Computed values

Formula & Space group & Case & Method & Remark & Result \\
\hline
pristine α-Al$_{2}$O$_{3}$(0001) & - & C atom (bonded to 3 H and C; one of 4 alike) of intact adsorbed Si(OEt)4, adsorption density 0.73 nm⁻² & HSE06 ΔSCF on r²SCAN+rVV10 geometries & its lab check passed, but had no case like this & carbon 1s ionisation energy referred to the adsorbate-free surface's vacuum level after calibration against a single measured line 291.12 eV \\
solution-phase Si-Si bond oxidation of Si(SiH$_{3}$)$_{2}$F-SiH$_{3}$ (Si cluster model, oxidizer: H$_{2}$O$_{2}$, solvent: water) & - & 3 additional explicit water molecules, 1 M etchant, stepwise oxidation & B3LYP-D4/C-PCM & this method missed its lab check & rise in G at 25 °C evaluated between the same two points as the ωB97M-V barrier 75.8 kJ/mol \\
aqueous [Ru(NH$_{3}$)$_{3}$(H$_{2}$O)$_{3}$]²⁺ ion & - & singlet state, octahedral geometry & ωB97M-V/SMD//B3LYP-D4 with no outer waters & - & Ru-NH3 bond order (Wiberg) 0.43; Ru–OH2 Wiberg bond index 0.23 \\
the product complex of the gas-phase ligand exchange ZrCl4 + Si2H6 → ZrHCl3 + SiH3SiH2Cl & - & singlet & ωB97X-D3(BJ) & - & r_Si–Cl (bond formed during the reaction) 2.11 Å; MBO of the Si–Cl bond that forms in the reaction 0.94 \\
N atom transfer from adsorbed CCN to the Si-terminated (112) surface of tetragonal WSi$_{2}$, leaving C2* & - & - & harmonic transition-state theory on optB88-vdW//rev-vdW-DF2 & the same calculation in rev-vdW-DF2 missed its lab check on barriers; a much lower path may exist & log10 of the rate constant of the forward reaction in s⁻¹ at 200 °C -4.2; log10 of the rate constant of the forward reaction in s⁻¹ at 300 °C -1.2; log10 of the rate constant of the forward reaction in s⁻¹ at 400 °C 0.9; 300 °C reverse rate constant per site at unit coverages, log10(k/s⁻¹) 1.4 \\
CH$_{3}$CH$_{2}$I* dissociation to CH$_{2}$CH$_{2}$I* + H* at the (111) surface of copper & - & - & RPBE//rev-vdW-DF2 & a reactant or product has no intact minimum & transition-state energy relative to the gas-phase reactant 1.82 eV \\
pristine TiN(100) & - & O atom (bonded to C; 5.3 Å above the adsorbate-free surface's top heavy atom) of intact adsorbed Mo(CO)6, adsorption density 0.86 nm⁻² & r²SCAN ΔSCF on r²SCAN+rVV10 geometries & not checked against measurements; a charge-transfer final state, so the main line may lie higher & O 1s XPS chemical shift (work function of the adsorbate-free surface added) from O bound to C in gas-phase molybdenum hexacarbonyl -3.40 eV; final-state (screening) part of the O 1s shift (relative to O bonded to C in gaseous hexacarbonylmolybdenum, after adding the adsorbate-free surface's work function) -2.36 eV \\
V_O in amorphous In-Ga-Zn-O (In:Ga:Zn = 2:1:2 at. ratio) & - & 161-atom supercell, sample 7, E$_{F}$ at the CBM, referenced to ½O$_{2}$ & HSE06 hybrid DFT & a learned potential made the glass; not checked against measurements; corrected for the glass's own relaxation & defect formation energy at the lowest-energy site, q = +2 1.95 eV \\
CH$_{2}$CH(CH$_{2}$)O* + O* -> CH$_{2}$CH(CH)O* + OH* on Mo (111) & - & - & RPBE//rev-vdW-DF2 & - & activation energy relative to the separately adsorbed reactants 1.23 eV \\
shorted Hf$_{0.5}$Zr$_{0.5}$O$_{2}$-based FeCAP (Pca21 phase, (001) orientation) with Rh(001) electrodes & - & 8 cation layers, ordered cation arrangement, fcc rhodium pseudomorphic to the film, single ferroelectric domain, abrupt junctions, P relative to centrosymmetric cubic fluorite & TASK on r²SCAN+rVV10 geometries & the same calculation in r2SCAN+rVV10 missed its lab check; the electrode is strained by up to 6.2%; an electrode reconstructed; includes any change in the interface's bonding & n-type SBH difference between polarization states (away from minus toward the electrode) -0.45 eV \\
4H-SiC(0001), with one H on each top Si atom, after replacing 6.1 H per nm² by F & - & reaction H(surface) + 1/2 F2(g) → F(surface) + 1/2 H2(g), 0.98 nm² supercell & rev-vdW-DF2//r²SCAN+rVV10 & r2SCAN+rVV10 missed its lab check on metals; on the hexagonally stacked one of this polytype's two terraces & mean differential reaction energy over the range from zero to this coverage -3.97 eV \\
initially bare monoclinic HfO$_{2}$ ($\bar{1}$11) surface at a HF coverage of 1.5 nm⁻² & - & 1.31 nm² supercell & HSE06//r²SCAN+rVV10 & - & surface-modification-induced change in vacuum level relative to the electrostatic potential at the slab center -0.01 eV \\
Ru(10$\bar{1}$1) with adsorbed CH$_{3}$CHNCH$_{3}$ & - & - & r²SCAN+rVV10//rev-vdW-DF2 & the same calculation in rev-vdW-DF2 missed its lab check on binding energies & G$_{ads}$ (harmonic), 10 Pa, 200 °C -1.23 eV; G$_{ads}$ (harmonic), 10 Pa, 300 °C -0.93 eV; G$_{ads}$ (harmonic), 10 Pa, 400 °C -0.64 eV \\
interstitial H in a stack of monoclinic HfO2(010) between W(110) electrodes with 5.6 more O per nm² & - & 1.3 Å from the terminating plane of the electrode at interface 1, density per area 9.4×10¹³ cm⁻² & DFT (PBEsol) & one site in one model; not checked against measurements & E$_{form}$ (E$_{F}$ = electrode Fermi level, μ referenced to molecular H$_{2}$) -0.62 eV \\
Ir(111)-(2×2) with 0.25 ML of O in fcc sites & - & intact adsorbed SiMe3Cl, adsorption density 0.98 nm⁻² & r²SCAN on r²SCAN+rVV10 geometries & at best metastable, as a reacted form is lower & work function of the adsorbate-covered surface 4.45 eV \\
a-InGaZnO$_{4}$ at a low density of 5.24 g/cm³ & - & O atom (neighbours Ga at 1.93 Å (which has 4 O), In at 2.20 Å (5 O), In at 2.26 Å (5 O), In at 2.28 Å (5 O); 2.64 Å from the defect) at an O vacancy holding one H (charge -1; as H on metal; the missing O was bonded to 2 In and 1 Ga; nearest metals Ga at 1.8 Å, In at 2.2 Å, In at 2.5 Å, Ga at 3.2 Å and In at 3.5 Å) & LAK on r²SCAN geometries & such values missed their lab check; a learned potential made the glass; metals trap two of the electrons, and in HSE06 such forms are almost never as stable as charge +1; includes a lasting rearrangement of the glass; the sign means little, as η is near 1 & ¹⁷O quadrupole coupling C_Q (eQV_zz/h) -2.21 MHz; electric field gradient asymmetry parameter 0.96 \\
amorphous indium-zinc oxide (2:1 In:Zn) & - & In atom (bonded to 6 O; 3.46 Å from the defect) at interstitial H (charge -1; as a hydroxyl; nearest metals Zn at 2.6 Å, In at 2.7 Å, In at 2.8 Å, Zn at 2.9 Å and In at 3.1 Å) & r2SCAN meta-GGA & not checked against measurements; a learned potential made the glass; it may ionize in a larger cell; metals trap two of the electrons, and in HSE06 such forms are almost never as stable as charge +1; without the cell's charged background, about 0.2 eV higher per unit of positive charge; with the core hole its sign may differ & In 1s XPS binding energy shift (initial-state approximation) referenced to the mean of all In sites in the defect-free film -0.28 eV; initial-state contribution to the In 1s binding energy shift, referenced to the same atom with no defect present 0.17 eV \\
GaN & - & P-vacancy pair (P$_{\mathrm{N}}$–V$_{\mathrm{N}}$), lowest-energy structure taken separately for each charge & r2SCAN meta-GGA & not checked against measurements & lowest principal value of the elastic dipole tensor for q = -1, E$_{F}$ = E$_{VBM}$ (positive = expansive) 5.0 eV; intermediate principal value of the force dipole tensor (elastic dipole, positive for dilation of the crystal) in the -1 charge state, E$_{F}$ at the valence band top 11.6 eV; largest eigenvalue of the defect force-dipole tensor at charge -1, with the Fermi level at the valence band edge (positive when the defect expands the lattice) 28.8 eV \\
non-crystalline In–Ga–Zn oxide with [In]:[Ga]:[Zn] = 4:1:1 & - & O atom (of a hydroxyl; neighbours Zn at 2.10 Å (which has 4 O), In at 2.17 Å (5 O), In at 2.27 Å (5 O); H at 1.012 Å; 1.01 Å from the defect) at an O vacancy holding two H (charge +2; as one H on metal and a hydroxyl; the missing O was bonded to 3 In and 1 Zn; nearest metals Zn at 1.9 Å, In at 2.1 Å, In at 2.2 Å, In at 2.4 Å and In at 3.6 Å) & r²SCAN ΔSCF & a learned potential made the glass; without the cell's charged background, about 0.2 eV higher per unit of positive charge & O 1s core-level binding energy shift relative to the O average in the defect-free film 1.28 eV \\
near-interface O vacancy in a-Al$_{2}$O$_{3}$/β-Ga$_{2}$O$_{3}$($\bar{2}$01) & - & interface 2, depth 3.4 Å into a-Al$_{2}$O$_{3}$, 3 aluminum neighbors & HSE06 hybrid DFT & one site in one model; one charge is only metastable; a nearby site is lower; a lower state of another sort isn't counted; a lower structure may be missing; this method missed its lab check; includes rebonding & configuration coordinate displacement ΔQ for the +2/0 transition 10.0 amu^½ Å \\
wurtzite ZnO with S on 2.08% of the anion sites & - & stress-free, Zn48O47S cell, single domain & r2SCAN meta-GGA & not checked against measurements & stiffness matrix element C11 207 GPa; stiffness matrix element C12 126 GPa; stiffness matrix element C13 111 GPa; stiffness matrix element C33 219 GPa; stiffness matrix element C44 38 GPa \\
methyl-functionalized amorphous SiO$_{2}$ (model of SiOCH) with 2.8 Si-CH$_{3}$/nm² and 1.4 OH/nm² & - & reaction C-H* + RuO4 → C-(RuO4·H)* at a full inhibitor layer of butyltrihydroxysilane (bound by Si(nBu)(OH)3 → SiC4H11O3* + H*; 2.8 per nm²), surface cell area 1.45 nm² & r²SCAN+rVV10 & an unconfirmed saddle; one patch of a glass that a learned potential made; the slab may have a lower form & Bader atomic charge of the C atom taking part in the reaction, at the transition state -0.80 e; Bader atomic charge of the H atom taking part in the reaction, at the transition state 0.46 e \\
the reaction OOH* → O2* + H* on Rh(111) & - & - & harmonic transition-state theory on r²SCAN+rVV10//rev-vdW-DF2 & the same calculation in rev-vdW-DF2 missed its lab check on barriers; a bond is so stretched that an adsorbate may be little more than its pieces; the barrier may be far too high, as the path may not begin at the reactant's lowest pose; only an estimate, as no saddle converged; the slab's lower magnetic state isn't used & log10 of the rate constant of the forward reaction in s⁻¹ at 200 °C 9.7; log10 of the rate constant of the forward reaction in s⁻¹ at 300 °C 9.9; log10 of the rate constant of the forward reaction in s⁻¹ at 400 °C 10.0 \\
otherwise adsorbate-free Si(001)-(2×1) & - & reaction Br* + H* → HBr(g) (recombinative desorption) at neighbouring atoms of two dimers in one row (Ge-Br and Ge-H), 2.36 nm² supercell & r²SCAN+rVV10 & not checked against measurements; a state with two lone dangling bonds may have a lower, spin-polarized form & overall reaction energy, products separated 2.04 eV \\
the reaction AlH(CH3)2* + CoCl2* → AlH(CH3)2Cl* + CoCl* on Al/Co-terminated CoAl(110) & - & - & harmonic transition-state theory on rev-vdW-DF2 & this method missed its lab check on barriers; the program warned about an electronic state; close to its periodic image, so may depend on the cell's size; only an estimate, as no saddle converged; further bonds break past the saddle & log₁₀(k$_{1}$/s⁻¹), forward step, per site with θ = 1 for each adsorbed reactant, T = 200 °C 9.7; log₁₀(k$_{1}$/s⁻¹), forward step, per site with θ = 1 for each adsorbed reactant, T = 300 °C 10.0; log₁₀(k$_{1}$/s⁻¹), forward step, per site with θ = 1 for each adsorbed reactant, T = 400 °C 10.3; 300 °C reverse rate constant per site at unit coverages, log10(k/s⁻¹) 9.9 \\
Σ9 (110) twist grain boundary in bcc Nb & - & - & r2SCAN meta-GGA & - & minimum Nb-Nb distance 2.77 Å \\
gaseous InCl2(OtBu) & - & name: (tert-butoxo)dichloroindium & r²SCAN-D4//ωB97X-D3(BJ) & not checked against measurements; the ion is at best metastable & adiabatic ionization energy 8.94 eV \\
N_Se + V_Se (same atomic plane) in a free-standing 2H-WSe$_{2}$ ML & - & - & HSE06 hybrid DFT & such sites, shapes and spins missed their lab check & N_↑ − N_↓ (q = +1) 0.0 μ_B; d$_{NN}$(N–W), q = +1 1.98 Å; Bader charge of N for the defect in charge state +1 -1.29 e; N_↑ − N_↓ (q = 0) 1 μ_B; d$_{NN}$(N–W), q = 0 1.98 Å; Bader charge of N for the defect in charge state 0 -1.29 e \\
Si & Fd$\bar{3}$m & cleavage along the (111) plane, cleaved between atomic layers spaced 2.36 Å apart & r2SCAN meta-GGA & - & maximum atomic moment m$_{max}$ at a rigid cleavage opening of 1.9 Å 0.22 μ_B; maximum atomic moment m$_{max}$ at a rigid cleavage opening of 2.6 Å 0.25 μ_B; maximum atomic moment m$_{max}$ at a rigid cleavage opening of 3.6 Å 0.26 μ_B; maximum local magnetic moment at large rigid separation 0.26 μ_B \\
an isolated pair of neutral Re and Pb atoms & - & lowest electronic state found, head-on collision, by centre-of-mass energy & scalar-relativistic LDA & not checked against measurements; lacks spin-orbit coupling, which matters here & distance of closest approach r$_{0}$ at E = 1 eV 2.004 Å; distance of closest approach r$_{0}$ at E = 3 eV 1.931 Å; distance of closest approach r$_{0}$ at E = 10 eV 1.777 Å; distance of closest approach r$_{0}$ at E = 30 eV 1.565 Å; distance of closest approach r$_{0}$ at E = 100 eV 1.287 Å \\
electron-impact cracking of SiCl$_{2}$I$_{2}$ gas to SiClI$_{2}$⁺ + Cl + 2e⁻ & - & - & PBE0-D3(BJ)//ωB97X-D3(BJ) & not checked against measurements & E$_{th}$ (thermochemical, 0 K) 11.77 eV \\
cleavage of the Si–Si bond in the Si cluster model Si(SiH$_{3}$)(OH)F-SiH$_{3}$ by HF in water & - & 3 additional explicit water molecules, 1 M etchant, associative mechanism & PBE0-D3(BJ)/SMD//B3LYP-D4 & this method missed its lab check; the change with temperature is unreliable & lg(k/s⁻¹) per bond from Eyring theory at 80 °C and c(etchant) = 1 mol/L 0.1 \\